First-principles data

| Crystal | Symmetry | System | Method | Remark | Result |
|---|---|---|---|---|---|
| amorphous In-Ga mixed oxide with a molar In-to-Ga ratio of 1:1 | - | Ga atom (bonded to 4 O; to 5 O without the defect; 2.83 Å from the defect) at an O vacancy holding one H (charge +1; as H on metal; the missing O was bonded to 1 In and 2 Ga; nearest metals Ga at 1.6 Å, In at 2.2 Å, Ga at 2.8 Å, In at 3.4 Å and Ga at 3.6 Å) | r2SCAN | not checked against measurements; a learned potential made the glass; includes a lasting rearrangement of the glass; without the cell's charged background, about 0.2 eV higher per unit of positive charge; with the core hole its sign may differ | initial-state Ga 1s binding energy relative to the average for gallium in the defect-free film -0.27 eV; initial-state chemical shift of the Ga 1s XPS binding energy from the same atom's defect-free value -0.25 eV |
| elementary step Al(acac)(CH$_3$)$_2$* → Al(acac)(CH$_3$)* + CH$_3$* on the rhodium (100) surface | - | acac: acetylacetonate | harmonic transition-state theory on RPBE//rev-vdW-DF2 | the reactant is unbound in this method, so this means little | log10 k$_f$(200 °C) in s⁻¹ 8.6; log10 k$_f$(300 °C) in s⁻¹ 9.3; log10 k$_f$(400 °C) in s⁻¹ 9.8 |
| α-quartz SiO$_2$ | P3$_2$21 | C$_{Si}$–Zr$_{Si}$, charge -1, spin 1/2, about C1 symmetry, nucleus: Si with 4 O at 1.60 to 1.62 Å, 2.54 Å from the atom with the most spin | PBEsol on HSE06 geometries | a lower, rearranged state exists | site spin magnetisation (Voronoi-cell integration) 0.004 electrons |
| amorphous In-Ga-Zn oxide (In:Ga:Zn = 3:2:1) | - | In atom (bonded to 5 O; 3.95 Å from the defect) at interstitial H (charge +1; as a hydroxyl; nearest metals Zn at 2.4 Å, In at 2.5 Å, Zn at 2.5 Å, Ga at 2.6 Å and Zn at 2.7 Å) | LAK on r2SCAN geometries | such values missed their lab check, which had only other elements; a learned potential made the glass | ¹¹⁵In quadrupolar coupling constant C_Q 285 MHz |
| atomic Cl adsorbed on Si-terminated tetragonal MoSi$_2$(112) precovered with 4.0 PF$_3$ per nm² | - | periodic surface cell of 1.24 square nanometres | RPBE//rev-vdW-DF2 | the same calculation in rev-vdW-DF2 missed its lab check on clean surfaces; the surface itself rearranges; the layer rearranges into a lower form than its reference; an adsorbed state may be short-lived; the layer has a lower arrangement that the search missed; the search may have missed a lower arrangement of the layer | ΔE$_{ads}$ (negative for stable adsorption) -3.54 eV |
| cation-codoped polar orthorhombic Hf$_{0.5}$Zr$_{0.5}$O$_2$ containing Y (6.25% of cation sites) and Ta (6.25% of cation sites) | - | (001) film, 0% biaxial strain, Hf$_{14}$Zr$_{14}$Y$_2$Ta$_2$O$_{64}$ SQS cell, homogeneous polarization switching via the tetragonal phase | r2SCAN+rVV10 | - | transition-state cell volume normalized per cation site 33.76 Å3; calculated band gap (at the transition state) 4.3 eV |
| HI adsorbed on Ir(111) precovered with 1.9 (MeCp) per nm² | - | 1.61 nm² cell | optB88-vdW//rev-vdW-DF2 | the same calculation in rev-vdW-DF2 missed its lab check on clean surfaces | ΔE$_{ads}$ (negative for stable adsorption) -0.52 eV |
| ZrSSe over ZrS$_2$ (S, Zr and Se planes from the bottom up) under AbC AcB-to-AbC BaC sliding | - | stacking sequence read from the bottom up, capital letters denote anions, lattice-matched by strain | rev-vdW-DF2 | not checked against measurements; sensitive to the choice of valence shells | interlayer binding energy per area in AbC BaC stacking 17.90 meV/Å^2; sliding energy barrier from AbC BaC stacking 12.39 meV per unit cell; ΔE$_b$/A for sliding out of AbC BaC stacking 1.053 meV/Å^2; sliding energy barrier from AbC AcB stacking 11.25 meV per unit cell; τ$_{max}$ for interlayer sliding out of AbC BaC stacking 244 MPa |
| initially bare monoclinic HfO2(-111), then modified (O replaced by S: 0.8 per nm²) | - | recoil ejection of Hf from the surface, kick along the outward normal to the Hf atom, which has 5 Hf-O and 1 Hf-S bonds to the surface and lies 1.13 Å below the highest atom, 1.31 nm² cell at 0 K | RPBE on r2SCAN geometries | not checked against measurements | vertical dissociation energy for removing a neutral hafnium atom at fixed geometry 21.27 eV |
| surface step chd* → cyclo[CH$_2$CHCHCHCHCH]* + H* on the Mo(110) surface carrying 5.3 preadsorbed I per nm² | - | 1.12 nm² cell, chd: 1,3-cyclohexadiene | harmonic transition-state theory on rev-vdW-DF2 | this method missed its lab check on clean surfaces' barriers; the layer rearranges into a higher form than its reference, and a lower one may exist; may be too fast, as any rise to the separated fragments isn't counted | log10 k$_f$(200 °C) in s⁻¹ 12.8; log10 k$_f$(300 °C) in s⁻¹ 13.0; log10 k$_f$(400 °C) in s⁻¹ 13.0 |
| gaseous AlBrI | - | name: bromoiodoaluminium | binary-encounter-Bethe (BEB) theory on G0W0 levels//ωB97X-D3(BJ) | this method missed its lab check | maximum total electron ionization cross section σ$_{max}$ 13.3 Å² |
| amorphous In-Zn mixed oxide with a molar In-to-Zn ratio of 1:2 | - | O atom (bonded to 1 In and 3 Zn; 2.72 Å from the defect) at interstitial H (charge +1; as a hydroxyl; nearest metals Zn at 2.4 Å, Zn at 2.4 Å, Zn at 2.5 Å, Zn at 2.6 Å and In at 2.6 Å) | LAK on r2SCAN geometries | such values missed their lab check; a learned potential made the glass | oxygen-17 quadrupolar coupling C_Q -1.77 MHz |
| diamond cubic Si | Fd$\bar{3}$m | Pt$_{Si}$–Sn$_{Si}$, charge +1, spin 1/2, about Cs symmetry, nucleus: Si with 1 Pt at 2.34 Å and 3 Si at 2.34 to 2.39 Å, 4.04 Å from the atom with the most spin, mean of 2 alike | r2SCAN on HSE06 geometries | the isotropic part lacks core polarization | Si-29 contact hyperfine constant -15.4 MHz; anisotropic part b of the silicon-29 hyperfine interaction (where A∥ = a + 2b) -6.76 MHz |
| the gas-phase ligand exchange TaHBr4 + SiH4 → TaH2Br3 + SiH3Br | - | - | r2SCAN-D4//ωB97X-D3(BJ) | not checked against measurements | ΔH of reaction at 298 K 63.1 kJ mol⁻¹ |
| Ga dangling bond (backed by two As and one O) with added SH near the interface of Al2O3 on Ga-terminated GaAs(001) | - | 0.7 Å inside GaAs from interface 1, the cation-terminated top GaAs (001) surface capped by Al$_2$O$_3$ | HSE06 | one site in one model; shallow levels aren't counted; a lower structure may be missing; the passivant also bonds to other atoms | q (E$_{VBM}$ ≤ E$_F$ ≤ E$_{CBM}$, GaAs) 0.00 e |
| amorphous In-Ga-Zn-O (In:Ga:Zn = 1:2:1) | - | Ga atom (bonded to 4 O; 2.09 Å from the defect) at an O vacancy with one H 3.9 Å away (charge -1; as H on metal; the missing O was bonded to 2 Ga and 1 Zn; the metals nearest to the vacant site are Ga at 1.3 Å, Ga at 2.1 Å, In at 2.1 Å, Ga at 3.3 Å and Ga at 3.4 Å) | r2SCAN | not checked against measurements; a learned potential made the glass; metals trap two of the electrons, and in HSE06 such forms are almost never as stable as charge +1; without the cell's charged background, about 0.2 eV higher per unit of positive charge; with the core hole its sign may differ | initial-state Ga 1s binding energy relative to the average for gallium in the defect-free film -0.34 eV; initial-state chemical shift of the Ga 1s XPS binding energy from the same atom's defect-free value -0.17 eV |